First-principles data

HSE06 gives F-decorated O vacancy near the interface of amorphous HfO2 on amorphous In3GaZn2O8 (2.0 Å deep in a-HfO2, measured from interface 1) (remark: one site in one model; a lower structure may be missing; not checked against measurements) a binding energy of F relative to interstitial F at 5.7 Å into the amorphous HfO2, positive for bound, E_F at the a-In3GaZn2O8 VBM of -0.97 eV, a binding energy (positive if bound) relative to interstitial F 5.7 Å into the amorphous HfO2, Fermi level at mid-gap of amorphous In3GaZn2O8 of 0.23 eV and a binding energy of F relative to interstitial F at 5.7 Å into the amorphous HfO2, positive for bound, E_F at the a-In3GaZn2O8 CBM of 0.23 eV.